| crystal | space group | case | method | remark | result |
|---|---|---|---|---|---|
| α-quartz SiO2 | P3221 | N on O's site next to N on O's site, charge +1, spin 1/2, about C1 symmetry, nucleus: Si with 3 O at 1.59 to 1.62 Å and 1 N at 1.85 Å, 2.79 Å from the atom with the most spin | DFT-HSE06 | the isotropic part lacks core polarization | weakest principal silicon-29 hyperfine coupling 16.2 MHz; ²⁹Si principal hyperfine coupling constant (intermediate in magnitude) 17.0 MHz; ²⁹Si A-tensor eigenvalue of greatest magnitude 18.2 MHz |
| alpha-Al2O3 | R-3c | N on O's site, charge +3 | DFT-r2SCAN | such values missed their lab check | initial-state chemical shift of the oxygen 1s binding energy for one atom 1.8 Å from the centre of the defect, referenced to the perfect lattice 4.20 eV; initial-state chemical shift of the oxygen 1s binding energy for one atom 2.0 Å from the centre of the defect, referenced to the perfect lattice 4.23 eV; initial-state O 1s core-level binding-energy shift relative to the perfect crystal (single atom 2.6 Å from the defect center, lower value of the 2 inequivalent sites at that distance) 1.44 eV; initial-state ΔEB(O 1s) w.r.t. perfect crystal (one atom at r = 2.6 Å from defect center, higher-valued of 2 site types at this r) 1.50 eV; initial-state O 1s core-level binding-energy shift relative to the perfect crystal (single atom 2.7 Å from the defect center, lower value of the 2 inequivalent sites at that distance) 0.91 eV; initial-state ΔEB(O 1s) w.r.t. perfect crystal (one atom at r = 2.7 Å from defect center, higher-valued of 2 site types at this r) 1.04 eV |
| Ce-doped anatase TiO2 (1 Ce replacing Ti per 16 f.u.) | - | stress-free, space group C2, the ideal anatase cell's axes a ≤ b, single domain at 0 K and fixed strain | DFT (LDA) | the same calculation in r2SCAN+rVV10 missed its lab check; a very soft mode makes the permittivity uncertain along one axis | lowest principal value of the static dielectric constant κ 28.5; intermediate principal value of the static permittivity tensor 95.9; static dielectric constant εs (largest principal component) 96.5 |
| aq. reaction producing CH3COOH + GeH2(OH)(SiH3) from CH3C(O)OOH + SiH3(GeH3) | - | solutes in molecular (undissociated) form, 1 M in pure water, implicit solvation only | ωB97M-V/C-PCM//B3LYP-D4 | checked against only a few measurements | ΔG_rxn at 25 °C -346.0 kJ/mol |
| bare buckled-dimer Si(100), p(2×2) cell, following fluorine adsorption to 16.9 × 10¹⁴ cm⁻² | - | removal of one surface atom as SiF3(g), 1.18 nm² supercell | HSE06//r²SCAN+rVV10 | not checked against measurements; a rebuilt layer, which a real surface needn't reach; an upper bound | energy cost of removal at the easiest site found, with any ligands abstracted from the surface 2.26 eV |
| NH2 adsorbed on Ir(111) precovered with 7.8 NH per nm² | - | 1.03 nm² cell | RPBE//rev-vdW-DF2 | the same calculation in rev-vdW-DF2 missed its lab check on clean surfaces | formation energy with NH3(g) and H2(g) as reference states 0.77 eV; shift in adsorption energy vs. the clean surface (positive if weaker) 0.69 eV |
| Mo | Im-3m, No. 229 | Cl_Mo | DFT-r2SCAN | not checked against measurements | site energy of Cl relative to its most favourable site, E_f − E_f,min 0.00 eV |
| monoclinic (P21/c) ZrO2 with Dy on 18.8% of the cation sites and compensating vacancies on 4.69% of the O sites | - | stress-free, one quasi-random Zr26Dy6O61 cell | DFT-HSE06 | not checked against measurements; 4f levels left out | theoretical band-gap energy (counting any defect levels) 5.23 eV |
| CCHC(C)CHO* + O* → CCHC(C)CO* + OH* on Ru(10-11) | - | - | RPBE//rev-vdW-DF2 | - | activation energy Ea (reference: reactants adsorbed separately) 1.76 eV |
| the Σ13 (320)[001] symmetric tilt grain boundary in fluorite NiSi2 | - | - | DFT-PBEsol | not checked against measurements | grain boundary energy 0.916 J/m2 |
| bare (0001) face of cobalt | - | tetrakis(dimethylamido)hafnium adsorbed on a full inhibitor layer of 3-hexyne (bound by hexyne → C6H9* + ½ H2; 3.4 per nm²), less one molecule per cell,, surface cell area 1.47 nm² | optB88-vdW//r²SCAN+rVV10 | not checked against measurements | adsorption energy of the intact molecule, negative when bound -1.04 eV |
| gas-phase dissociation MoCp2Br → MoCp2 + Br | - | - | B2GP-PLYP-D3(BJ)//ωB97X-D3(BJ) | not checked against measurements | BDE at 0 K 3.15 eV |
| D024 ZrPt3 | P63/mmc | r2SCAN structure | DFT-r2SCAN | - | G/A (ballistic) across (0001) 0.164 ×10¹⁵ S/m²; G/A (ballistic) across (10-10) 0.101 ×10¹⁵ S/m²; G/A (ballistic) across (11-20) 0.101 ×10¹⁵ S/m²; G/A (ballistic) across (10-11) 0.118 ×10¹⁵ S/m² |
| aqueous Si-Sn scission with F⁻ as the etching species (SiF3-SnH3 cluster for SiGeSn) | - | 3 added explicit waters, c(etchant) = 1 mol/L, along the associative path | r²SCAN-D4/SMD//B3LYP-D4 | this method missed its lab check | free energy of the product complex with respect to the isolated reactants at 25 °C -114.2 kJ/mol |
| monoclinic P21/c HfO2 doped with 12.5% Te on the cation sites | - | unstressed, disorder represented by a single Hf28Te4O64 quasirandom cell | DFT (LDA) | not checked against measurements | energy above the polar orthorhombic phase (Pca2_1) -47.8 meV per formula unit |
| amorphous oxide with a metal composition of In:Ga:Zn = 2:1:1 | - | O atom (bonded to 2 In and 1 Ga at 1.85 to 2.14 Å), non-defective cell, melt-quench realization 3 | r²SCAN with semicore states | such values missed their lab check; a learned potential made the glass | ¹⁷O quadrupolar coupling constant C_Q 4.30 MHz |
| Pt5MgAs | P4/mmm, No. 123 | r²SCAN geometry | PBEsol + Boltzmann transport with a constant mean free path | not checked against measurements | transverse orbital magnetoresistance Δρ/ρ at Bλ = 100 T nm (averaged over three axes) 1.4 %; transverse orbital magnetoresistance Δρ/ρ at Bλ = 1000 T nm (averaged over three axes) 30 %; longitudinal orbital MR ratio [ρ(B) − ρ(0)]/ρ(0) at Bℓ = 100 T nm, three-axis mean 0.41 %; longitudinal orbital MR ratio [ρ(B) − ρ(0)]/ρ(0) at Bℓ = 1000 T nm, three-axis mean 12 % |
| Cu | Fm-3m, No. 225 | cleavage along a (111) plane doped with V at Cu sites, V areal density 4.52 nm⁻², i.e. 1 per 4 in-plane primitive cells, uncharged cell, interlayer spacing 2.06 Å at the cut | DFT-r2SCAN | - | cohesive stress at a rigid separation of 2.2 Å 4.18 GPa |
| Σ99 (7 7 10)[1-10] symmetric tilt grain boundary in bcc W | - | - | PBEsol + Landauer transport | the same calculation in r2SCAN missed its lab check | area-normalized resistance 1.14 fΩ m²; average probability of electron reflection 51.5 %; area-normalised Landauer conductance, G/A 0.4495 ×10¹⁵ S/m² |
| zircon-type HfSiO4 | - | V_O, charge 0, atom: O with 1 Si at 1.65 Å and 2 Hf at 2.12 to 2.22 Å, 2.4 Å from the defect | DFT-r2SCAN | the vacancy's electrons may be shared out unevenly | ground-state q_Bader(O) -1.49 e; shift in the QTAIM atomic charge of O from its value in the defect-free crystal -0.01 e |
| amorphous InGaZnO4 cooled from the melt at 3 K/ps | - | Zn atom (bonded to 4 O; 1.79 Å from the defect) at an O vacancy (charge +2; the missing O was bonded to 1 In, 1 Ga and 2 Zn; nearest metals Zn at 1.8 Å, Zn at 1.8 Å, Ga at 2.7 Å, In at 3.0 Å and Zn at 3.0 Å) | HSE06 on r²SCAN geometries | such values missed their lab check; a learned potential made the glass; includes a lasting rearrangement of the glass | electric quadrupole interaction constant C_Q(⁶⁷Zn) -21.3 MHz |
| bare TiN(100) surface | - | ordered monolayer of the thiol C10H5F17S (R-SH → RS* + ½ H2, R = 1H,1H,2H,2H-perfluorodecyl), 3.74 molecules/nm², 2 per cell | rev-vdW-DF2 | not checked against measurements | grafting energy per molecule from the vapour onto the ungrafted surface (favourable when negative) -1.77 eV; reaction energy per unit area relative to the uncoated surface and gas-phase molecules (negative = favorable) -6.6 eV/nm²; bare-surface work function Φ0 3.18 eV |
| monoclinic (P21/c) ZrO2 with Ga on 6.25% of the cation sites and V on 6.25% of the cation sites | - | stress-free, one quasi-random Zr28Ga2V2O64 cell | DFT-r2SCAN | not checked against measurements | smallest pseudocubic lattice constant 5.126 Å; pseudocubic lattice parameter bpc, with apc ≤ bpc ≤ cpc 5.150 Å; maximum pseudocubic lattice parameter 5.367 Å |
| amorphous TiO2 with 4.1 OH per 100 Å² of surface | - | reaction [C4H10O3P]H* + HfCl4 → [C4H10O3P]HfCl3* + HCl at a full inhibitor layer of butylphosphonic acid (bound by BuPO3H2 + OH* → PC4H10O3* + H2O; 3.4 per nm²), surface cell area 1.46 nm² | HSE06-D3(BJ)//r²SCAN+rVV10 | not checked against measurements; an unconfirmed saddle; one patch of a glass that a learned potential made | apparent barrier (transition state vs. separated reactants) -0.77 eV; energy barrier with respect to the adsorbed state 0.90 eV |